PBEsol on r²SCAN geometries run on Ru2Al3 [I4/mmm], Mg in solid solution, rich limits set by the pure elements or spontaneous vacancies, ignoring other compounds (remark: the same calculation in r2SCAN missed its lab check; this route is in doubt) finished: Ru-rich equilibrium activation enthalpy of diffusion via V_Ru, with its most stable site as the zero of energy = 6.88 eV, Q (V_Al mechanism, equilibrium, Ru-rich, from the most stable site) = 2.93 eV, Q (V_Ru mechanism, equilibrium, Al-rich, from the most stable site) = 3.56 eV, Al-rich equilibrium activation enthalpy of diffusion via V_Al, with its most stable site as the zero of energy = 5.20 eV